First-principles data

## Y₂SeSF₂ (space group No. 13), m/n superlattice, m = 2, n = 2
hybrid DFT (HSE06) results
mean distance from Se to its 7 nearest neighbours: 2.987 Å
mean distance from S to its 7 nearest neighbours: 2.948 Å